First-principles data

## orthorhombic Ti4MnN2 (Cmcm)
r²SCAN results
Vzz at the Mn nucleus: 2.62 ×10²¹ V/m²
EFG asymmetry (Mn): 0.69
Mn quadrupolar coupling magnitude: 20.9 MHz
maximum manganese nuclear quadrupole resonance (NQR) frequency: 5.81 MHz
Vzz at the N nucleus: 0.30 ×10²¹ V/m²
EFG asymmetry (N): 0.87

## K2TlPdF6 (C2/m)
r²SCAN results
formation enthalpy: -2.22 eV/atom

## YWO4Br (C2/m)
r²SCAN results
hole effective mass along the c axis: 0.35 m_0

## monoclinic Sr2MgRuO6 (C2/m)
HSE06 results
theoretical E_gap: 0.44 eV